DFT results

film of orthorhombic SrZrO$_{3}$(101) on tetragonal HfO$_{2}$(001) by r2SCAN+rVV10 with HSE06 band edges → VBO (film relative to the substrate) 1.33 eV, CBO (film relative to the substrate) 0.329 eV
Fm-3m LiF(100) on Fd-3m ZnAl2O4(100) by r2SCAN+rVV10 with HSE06 band edges → VBO (film relative to the substrate) -0.804 eV, CBO (film relative to the substrate) 5.01 eV
P4/nmm BaHBr(001) on Cmcm InVO4(112) by r2SCAN+rVV10 with HSE06 band edges → VBO (film relative to the substrate) 1.39 eV, CBO (film relative to the substrate) 0.818 eV
film of rock-salt NaI(100) on rhombohedral TlSbTe$_{2}$(10-14) by r2SCAN+rVV10 with HSE06 band edges → VBO (film relative to the substrate) -1.90 eV, CBO (film relative to the substrate) 2.46 eV